Computed values

Within Boltzmann equation in r²SCAN+U, MgMn4O8 (space group P-1, #2) (remark: without scattering by spins) is found to have a lattice thermal conductivity anisotropy κ_max/κ_min at 300 K (r2SCAN+U) of 3.11, a lattice thermal conductivity along the least conductive direction at 300 K (r2SCAN+U) of 5.30 W/m·K and a κl,avg (300 K, phonon BTE, r2SCAN+U) of 11.52 W/m·K.